aminated (001) surface of monoclinic HfO2 with 3.8 bridging NH2 and 3.8 bridging OH groups per nm², C atom (bonded to 2 O and C, and to N of the surface) of intact adsorbed acetic acid, coverage 0.95 per nm² by HSE06 ΔSCF on r2SCAN+rVV10 geometries (remark: its lab check passed, but had no case like this; the surface is metastable, as it has a lower form; at best metastable, as a reacted form is lower; a bond of the surface opens) → C 1s binding energy (referenced to the vacuum level of the adsorbate-free surface, calibrated to one measured line) 293.72 eV
aluminum (Al) (space group Fm-3m), in tension along [100], other stresses relaxed by RPBE (remark: the same calculation in r2SCAN missed its lab check; in r2SCAN an instability sets in before the peak) → ideal tensile strength σ_ideal at the first Cauchy stress maximum 11.9 GPa
amorphous InGaZnO4 quenched at 270 K/ps, Zn atom (with a share of the trapped electrons; neighbours O at 1.92, 2.10 and 2.19 Å; nearest metal In at 2.68 Å; 1.73 Å from the defect) at an O vacancy (charge 0; the missing O was bonded to 1 In and 3 Zn; nearest metals In at 1.4 Å, Zn at 1.7 Å, Zn at 2.1 Å, Zn at 2.4 Å and Ga at 3.7 Å) by r2SCAN (remark: a learned potential made the glass) → additional s electron count in the atom's sphere compared with its defect-free value 0.05
w-AlN:Sc with Sc at 8.33% of cation sites, (0001) film at -3% biaxial strain, one quasi-random Al44Sc4N48 cell, lowest unconstrained path found for polarization reversal in 48 formula units by HSE06 on r2SCAN+rVV10 geometries → computed band gap (at the transition state) 5.1 eV
B8Nb7Ru6 (space group P6/m), r2SCAN structure by r2SCAN + SOC → (ρ₀λ)_a, constant mean free path 42.2 ×10⁻¹⁶ Ω m², resistivity–mean free path product for transport along c, constant-λ approximation 12.6 ×10⁻¹⁶ Ω m², ρλ product (constant mean free path, from the direction-averaged conductivity) 23.7 ×10⁻¹⁶ Ω m²
Mo(100) with one Mo atom 1.4 Å below the surface replaced by Mg by RPBE on rescaled rev-vdW-DF2 geometries (remark: the same calculation in rev-vdW-DF2 missed its lab check on pure metals) → substitutional energy of Mg at the Mo site (μ_Mg and μ_Mo from the pure solids) 1.06 eV
chlorine substituting for oxygen in amorphous indium gallium zinc oxide (In:Ga:Zn = 1:3:6), at an O site originally bonded to Ga at 1.82 Å, Ga at 1.83 Å, Zn at 1.98 Å by DD-PBE0 (remark: a learned potential made the glass; not checked against measurements; one site in one model; the ion has left its site, so it's more like an interstitial near a neutral vacancy) → charge-state transition level (−/+) under the CBM 0.52 eV
(La, Cl) co-doped rutile TiO2 with 1 La replacing Ti and 1 Cl replacing O in 8 formula units, lowest arrangement found, stress-free, space group Imm2, the ideal rutile cell's axes a ≤ b by PBEsol on r2SCAN+rVV10 geometries (remark: not checked against measurements) → mean Z*aa(O) -2.68 e, average Born effective charge of O along the b axis -2.68 e, avg. O Born effective charge (BEC, cc component) -3.11 e, mean Z*aa(Cl) -1.34 e, average Born effective charge of Cl along the b axis -1.34 e, avg. Cl Born effective charge (BEC, cc component) -1.62 e
amorphous SiO2 with 4.1 OH groups/nm², O atom (in C4H11O3Si; bonded to C and Si) of the adsorbed product of the step O-Si(OEt)3* + H2O → O-Si(OH)(OEt)2* + EtOH (earlier: Si(OEt)4 binds at O-H and loses OEt as EtOH), coverage 0.69 per nm² by HSE06 ΔSCF on r2SCAN+rVV10 geometries (remark: not checked against measurements; one small patch, and a learned potential made the glass; the surface is metastable, as it has a lower form; the product may have lower forms) → O 1s XPS chemical shift with respect to gaseous tetraethyl orthosilicate (O bonded to C and Si) 0.25 eV
a (001) superlattice of perovskite SrTiO3 and BaTiO3, 2 and 2 cation planes in turn, stress-free, space group Cm by r2SCAN+rVV10 (remark: not checked against measurements) → mean distance between strontium and its coordinating neighbours 2.761 Å, smallest nearest-neighbor distance around Sr 2.669 Å, effective number of nearest neighbors around Sr 11.8, maximum atomic displacement of Sr relative to its ideal position 0.13 Å, mean distance between barium and its coordinating neighbours 2.817 Å, smallest nearest-neighbor distance around Ba 2.757 Å
C2H5* → CH3* + CH2* on Ru(10-11) by optB88-vdW//rev-vdW-DF2 (remark: not checked against measurements) → reaction energy for separately adsorbed reactants and products -0.39 eV
polar o-phase of ZrO2 (Pca2₁), (111) film at -2% biaxial strain by r2SCAN+rVV10 (remark: not checked against measurements) → average low-frequency dielectric constant at constant strain 23.8, static dielectric constant perpendicular to the film plane at constant strain 25.0, tr(ε∞)/3 5.07, static dielectric tensor component ε11 at fixed strain, with 1 along the long axis a 20.4, εb at fixed strain (static) 25.0, static k value along the polar c axis at fixed strain 26.1
disilicon dinitride oxide (Si2N2O) (space group Cmc2_1), Cu substituting for Si, charge 0, spin 3/2, about C1 symmetry, nucleus: O with 1 Si at 1.60 Å and 1 Cu at 1.81 Å, 1.81 Å from the atom with the most spin by HSE06 → principal component of A(¹⁷O) with the smallest absolute value -6.77 MHz, oxygen-17 hyperfine interaction tensor eigenvalue with the middle absolute value -18.2 MHz, principal component of A(¹⁷O) with the largest absolute value -26.1 MHz, core contribution to the ¹⁷O Fermi contact term 8.13 MHz
cobalt (Co) (space group P6_3/mmc), self-supporting film (orientation (10-10), thickness 0.64 nm), 6 atomic layers, both faces Co-terminated and cut 0.71 Å above the next layer by RPBE on rescaled PBEsol geometries → maximum atomic magnetic moment 1.82 μB, min. on-site moment μ_min (negative if antiparallel to μ_max) 1.70 μB, signed sum of atomic magnetic moments in the 6-atom cell 10.44 μB
gaseous Ta(NtBu)(NEtMe), name: (tert-butylimido)(ethylmethylamido)tantalum by ωB97M-V without VV10//ωB97X-D3(BJ) → total dipole moment 2.47 D
gas-phase reaction Ta(iPr)Cl4 → TaCl4 + iPr by PBE0-D3(BJ) → bond-breaking enthalpy at 298 K 190.5 kJ mol⁻¹, entropy of reaction at 298 K and 1 bar 190 J/(mol K)
[Cu(C3H3N2)2]⁻ dissolved in water, linear, singlet, ligand bound by 2 ring N; ligand, in any protonation state: imidazole by B3LYP-D4/C-PCM with 12 explicit outer waters → average Cu–N bond distance to the ligand ring 1.881 Å, nHB donated to outer-shell waters 0.00, number of hydrogen bonds accepted from outer-sphere water molecules 3
bare (100) face of TiN, bis(ethylcyclopentadienyl)ruthenium adsorbed on a full inhibitor layer of hexanethiol (bound by HexSH → C6H13S* + ½ H2; 5.6 per nm²), less one molecule per cell,, 1.78 nm² cell by transition-state theory on optB88-vdW//r2SCAN+rVV10 (remark: not checked against measurements; with estimated vibrations) → Arrhenius desorption activation energy of the intact molecule at 250 °C 0.78 eV, log10 of the rate constant for non-dissociative desorption in s⁻¹ at 150 °C 9.0, log10 of the rate constant for non-dissociative desorption in s⁻¹ at 250 °C 10.8, log10 of the rate constant for non-dissociative desorption in s⁻¹ at 350 °C 12.0
pseudomorphic Re on bare TiC(100) by PBEsol (remark: the same calculation in r2SCAN+rVV10 missed its lab check on wetting) → incremental formation energy per atom of layer 1 vs. unstrained bulk metal (negative values indicate wetting) 1.88 eV, formation energy per atom of monolayer 2 relative to the unstrained bulk metal -0.98 eV, formation energy per atom of monolayer 3 relative to the unstrained bulk metal 0.80 eV, difference in surface energy between the 1 ML-covered and clean substrate, film atoms referenced to the bulk metal 3.22 J/m^2, binding energy per atom of the first monolayer relative to free atoms (positive = bound) 6.91 eV
IrF4⁺ + O + 2e⁻ channel in electron ionization of gaseous IrOF4 by r2SCAN-D4//ωB97X-D3(BJ) (remark: not checked against measurements; a ground state's spin is unsure) → thermochemical onset at 0 K 14.65 eV
cyclic surface species [CCHCHCHCH] on the Si termination of NbSi2(10-12) by RPBE//rev-vdW-DF2 (remark: the same calculation in rev-vdW-DF2 missed its lab check; the surface itself rearranges) → formation energy (reference species: CH4(g), H2(g)) 6.61 eV
substitutional fluorine impurity (F_O) in an amorphous oxide of In and Zn in the atomic ratio 1:5, at an O site originally bonded to Zn at 2.00 Å, Zn at 2.11 Å, In at 2.15 Å, In at 2.21 Å by r2SCAN (remark: a learned potential made the glass; not checked against measurements; one site in one model) → reaction energy for filling the oxygen vacancy with ½F2 (charge state 0 → +1, Fermi level at the CBM, negative if favorable) -5.10 eV, reaction energy for filling the oxygen vacancy with ½F2 (charge state +2 → +1, Fermi level at the CBM, negative if favorable) -4.23 eV
ordered Hf0.5Zr0.5O2 (space group Pc), La substituting for Zr, polar orthorhombic phase, Hf and Zr in alternate (001) planes, charge 0, spin 1/2, about C1 symmetry, nucleus: Zr with 7 O at 2.02 to 2.28 Å, 2.12 Å from the atom with the most spin by PBEsol on HSE06 geometries (remark: a lower, rearranged state exists) → CQ(⁹¹Zr) 37.6 MHz, spin density integrated over the atom's Voronoi cell -0.009 electrons
the transition state of the gas-phase ligand exchange BCl3 + AlH(CH3)2 → BHCl2 + Al(CH3)2Cl, singlet path, step 2 of 2 by ωB97X-D3(BJ) → r(Al–Cl) for the bond made in the reaction 2.15 Å, Al–Cl Mayer BO (bond made in the reaction) 0.95
amorphous InGaZnO_x (In/Ga/Zn molar ratio 4/1/1), O atom (bonded to 4 In; 3.44 Å from the defect) at an O vacancy (charge +2; the missing O was bonded to 3 In and 1 Zn; nearest metals In at 2.4 Å, In at 2.6 Å, Zn at 2.6 Å, In at 2.7 Å and In at 3.3 Å) by HSE06 on r2SCAN geometries (remark: such values missed their lab check; a learned potential made the glass) → ¹⁷O quadrupole coupling constant (C_Q) 3.52 MHz
gas-phase reaction TaMe → Ta + Me by a collision-limit estimate on ωB97M-V//PBE0-D3(BJ) (remark: not checked against measurements; spin-orbit coupling is treated only roughly) → upper-limit estimate of log10(k∞ / s⁻¹) at T = 200 °C -7.6, upper-limit estimate of log10(k∞ / s⁻¹) at T = 300 °C -3.6, upper-limit estimate of log10(k∞ / s⁻¹) at T = 400 °C -0.8
gas-phase ion-pair dissociation e⁻ + MoCl(OH) → Mo(OH)⁺ + Cl⁻ + e⁻ by CCSD(T)//ωB97X-D3(BJ) (remark: not checked against measurements) → thermochemical onset at 0 K 8.29 eV
LaF3(0001) surface, ligand transfer F* + HCl → Cl* + HF, which hands Cl to a top La atom (originally bonded to 9 F), 1.33 nm² cell by HSE06-D3(BJ)//r2SCAN+rVV10 (remark: r2SCAN+rVV10 missed its lab check on barriers) → intrinsic barrier from the adsorbed state 0.15 eV, TS energy relative to separated reactants -0.40 eV, reverse activation energy from the adsorbed products 0.37 eV, maximum energy climb along the path through desorption, from any state to a later one 0.46 eV
In2LiPd (space group Fm-3m) by r2SCAN + Boltzmann transport with electron-phonon scattering (remark: this method missed its lab check on Hall coefficients for a constant mean free path) → ordinary RH at 295 K (low-field limit, negative if electron-like) 1.23 ×10⁻¹⁰ m³/C, phonon-limited Hall mobility μH at 295 K 13 cm2/V·s
Hf single atom + V_S(top) in free-standing 1T-ZrS2 monolayer, where it lands from above, in a periodic sheet of 47 atoms by HSE06+rVV10 on r2SCAN+rVV10 geometries → highest occupied level relative to vacuum on the atom side -5.11 eV, lowest unoccupied level relative to vacuum on the atom side -4.51 eV
one ruthenium adatom on a 1×1 commensurate copper overlayer two atomic layers thick on Rh(111) by PBEsol (remark: not checked against measurements; the added element's arrangement is assumed) → exchange diffusion barrier with a surface atom 0.232 eV
wurtzite ZnO(10-10) with 6.0 H/nm² adsorbed on the bare surface, reaction H(g) → H(surface), 1.34 nm² cell by rev-vdW-DF2//r2SCAN+rVV10 (remark: not checked against measurements) → mean energy change of the reaction on going from zero to this coverage -2.66 eV